Computed values

Ag5Ni2F12 (C2/m); HSE06; theoretical least direct gap: 1.51 eV